DFT results

MS2 gives PdCu3Ga8 (P4/mmm) a net magnetization of 0.0 μB per atom.

DFT-r2SCAN gives Ca3Pt4Al7 (C2/m) a net magnetization of 0.0 μB per atom.

r2SCAN+rVV10 predicts that Na2SnSe3 (P21/c) has a net magnetization of 0.0 μB per atom.

DFT-PBEsol gives chalcopyrite copper aluminum telluride a net magnetization of 0.0 μB per atom.

DFT-r2SCAN gives Ni21Ca2B6 (Fm-3m, #225) (remark: the magnetic order is undecided) a net magnetization of 0.0 μB per atom.

DFT-r2SCAN predicts that Ir13Fe3 (Im-3m, #229) (remark: the magnetic order is undecided) has a net magnetization of 0.2 μB per atom.

r2SCAN+rVV10 predicts that Hg2CaTe3 (Cc, #9) has a net magnetization of 0.0 μB per atom.

DFT-PBEsol predicts that Ir3V (Pm-3m, #221) has a net magnetization of 0.0 μB per atom.

DFT-r2SCAN gives Pd7Pa3P4 (C2/m, #12) a net magnetization of 0.1 μB per atom.

DFT-r2SCAN gives Mn3Cu2O8 (C2/m, #12) a net magnetization of 0.0 μB per atom.

r2SCAN+rVV10 gives InAuBa2O4 (P4/mmm, #123) a net magnetization of 0.0 μB per atom.

DFT-r2SCAN predicts that Al2MgSiN4 (Pmn21, #31) has a net magnetization of 0.0 μB per atom.

r2SCANh gives Cu3SbSe4 (Pmn21, #31) a net magnetization of 0.0 μB per atom.

DFT-r2SCAN predicts that Hf4N3 (R-3m, #166) (remark: the magnetic order is undecided) has a net magnetization of 0.1 μB per atom.

DFT-r2SCAN gives lithium nickelate (C2/m, #12) (remark: the magnetic order is undecided) a net magnetization of 0.2 μB per atom.

DFT-r2SCAN gives SrNb2O6 (Pbcn) a net magnetization of 0.0 μB per atom.

r2SCANh gives TiAg40Si7O32 (Cm, #8) a net magnetization of 0.0 μB per atom.

r2SCAN+U gives GaFeBi2O6 (R3, #146) a net magnetization of 0.0 μB per atom.

DFT-r2SCAN predicts that GaLa7Rb24Sb16O48 (P-3m1, #164) has a net magnetization of 0.0 μB per atom.

r2SCAN+U predicts that ordered Ba1.875Sr0.125CuO3 (C2, #5) has a net magnetization of 0.0 μB per atom.

DFT-r2SCAN predicts that YAlO3 (Pnma) has a net magnetization of 0.0 μB per atom.

r2SCAN+rVV10 predicts that PdCuSe2 (C2/m, #12) has a net magnetization of 0.0 μB per atom.

r2SCAN+U+rVV10 predicts that MnZnCl4 (R-3m, #166) has a net magnetization of 0.0 μB per atom.

r2SCAN+rVV10 predicts that WTe3O12 (P-1, #2) has a net magnetization of 0.0 μB per atom.